Task: estimate the r2SCAN+rVV10 result for MoO2Cl2 adsorbed on a full inhibitor layer of butylamine (bound by BuNH2 + OH* → C4H10N* + H2O; 3.6 per nm²) on amorphous Al<sub>2</sub>O<sub>3</sub> with 7.2 OH/nm² (surface cell area 1.11 nm²) (remark: one patch of a glass that a learned potential made; the slab has a lower form).
Answer: shortest distance from the molecule's Cl to the surface's H 2.33 Å, shortest distance from the molecule's Mo to the surface's O 2.19 Å, height of the precursor's Mo above the undisturbed layer's top heavy atom -2.2 Å and net Bader charge of the adsorbed molecule -0.13 e

Task: estimate the r2SCAN+rVV10 result for MoCl5 adsorbed on a full inhibitor layer of tris(dimethylamino)(methyl)silane (bound by SiMe(NMe2)3 + H* → SiC5H15N2* + C2H7N; 1.4 per nm²), less one molecule per cell, on amorphous SiO<sub>2</sub> with 4.1 OH/nm² (surface cell area 1.45 nm²) (remark: one patch of a glass that a learned potential made; the slab has a lower form).
Answer: shortest distance from the molecule's Cl to the surface's H 2.02 Å, shortest distance from the molecule's Mo to the surface's O 2.34 Å, height of the precursor's Mo above the undisturbed layer's top heavy atom -1.8 Å and net Bader charge of the adsorbed molecule -0.22 e